{"compound": "Mg8Zr", "space_group": "I4/mmm", "method": "r2SCAN+rVV10", "formation energy [eV/atom]": 0.05}
{"compound": "Nb4NiSi", "space_group": "P4/mcc", "method": "r2SCAN+rVV10", "formation energy [eV/atom]": -0.40}
{"compound": "Mg2ZnAs2", "space_group": "P3m1", "method": "r2SCAN+rVV10", "formation energy [eV/atom]": -0.60}
{"compound": "Mg2ZrO4", "space_group": "P4122", "method": "HSE", "formation energy [eV/atom]": -3.09}